DFT results

Crystal	System	Theory	Remark	⁹¹Zr quadrupole coupling constant C_Q [MHz]
m-zirconium dioxide	Zr-site Tc, charge 0, spin 3/2, about C1 symmetry, nucleus: Zr with 7 O at 2.05 to 2.26 Å, 3.19 Å from the atom with the most spin	DD-PBE0 on HSE06 geometries	not checked against measurements	-20.0